## Au<sub>3</sub>Ni<sub>3</sub>Mo<sub>2</sub> (Pmmn, orthorhombic)
EAM (force field) results
remark: doubtful: it relaxed to a cell whose proportions differ from the given one's by over 8%
minimum optical phonon frequency ω<sub>min</sub> at the Γ point (imaginary modes negative): 46.35 1/cm

## SnAg<sub>2</sub>La<sub>5</sub> (I4/mcm, tetragonal)
PET-OMat-S (machine-learned potential) results
minimum optical phonon frequency ω<sub>min</sub> at the Γ point (imaginary modes negative): 28.04 1/cm

## Ba2CoNaN (P4/mmm)
HSE results
minimum optical phonon frequency ω<sub>min</sub> at the Γ point (imaginary modes negative): 26.61 1/cm

## AlNbF8 (Amm2)
PET-MAD-S 1.6+D3(BJ) (machine-learned potential) results
minimum optical phonon frequency ω<sub>min</sub> at the Γ point (imaginary modes negative): -33.54 1/cm

## CaLaSe2 (P4/mmm)
LDA results
minimum optical phonon frequency ω<sub>min</sub> at the Γ point (imaginary modes negative): 81.13 1/cm

## ZrGe<sub>3</sub> (Cmcm, orthorhombic)
HSE results
minimum optical phonon frequency ω<sub>min</sub> at the Γ point (imaginary modes negative): 35.47 1/cm

## CdHgS<sub>2</sub> (R3m, rhombohedral)
r²SCAN results
minimum optical phonon frequency ω<sub>min</sub> at the Γ point (imaginary modes negative): 28.50 1/cm

## FePdAl2 (P4/mmm)
SevenNet-0 (machine-learned potential) results
minimum optical phonon frequency ω<sub>min</sub> at the Γ point (imaginary modes negative): 118.5 1/cm

## NaRb<sub>2</sub>P (P6<sub>3</sub>/mmc, hexagonal)
BLYP+D3(BJ) results
minimum optical phonon frequency ω<sub>min</sub> at the Γ point (imaginary modes negative): 54.61 1/cm

## Cu<sub>2</sub>AuCd<sub>3</sub>Mg<sub>2</sub> (C222, orthorhombic)
GGA-PBEsol results
minimum optical phonon frequency ω<sub>min</sub> at the Γ point (imaginary modes negative): 43.15 1/cm

## Cr<sub>2</sub>Nb<sub>2</sub>VN<sub>5</sub> (Imm2, orthorhombic)
MACE-MPA-0 (machine-learned potential) results
minimum optical phonon frequency ω<sub>min</sub> at the Γ point (imaginary modes negative): -65.98 1/cm

## Zn<sub>3</sub>Au<sub>4</sub>Zr<sub>2</sub> (C2/m, monoclinic)
PET-MAD-S 1.6 (machine-learned potential) results
minimum optical phonon frequency ω<sub>min</sub> at the Γ point (imaginary modes negative): 28.78 1/cm